First-principles data

1. orthorhombic Hf₀.₅Zr₀.₅O₂ MIM capacitor with (111)-oriented TiN electrodes, 5.6 added O atoms per nm² and one N replaced by F, located in the electrode at a distance of 1.0 Å from interface #1, CN = 6 (Ti), areal concentration 6.3×10¹³ cm⁻²: LAK (remark: one site in one model) Bader charge of the F atom -0.90 e
2. MgAl₂O₄ spinel (Fd3̄m), interstitial F (Fᵢ): r²SCAN fluorine Bader net charge at a total defect charge of +1 -0.93 e, fluorine Bader net charge at a total defect charge of -1 -0.91 e
3. β-Ga₂O₃, O-site F (F_O), 4i site, CN = 3 (Ga), mean d = 1.91 Å: r²SCAN fluorine Bader net charge at a total defect charge of +1 -0.79 e
4. hexagonal La₂O₃ (P3̄m1), interstitial F (Fᵢ): r²SCAN (remark: the guest may have taken a host atom's site) fluorine Bader net charge at a total defect charge of +1 -0.82 e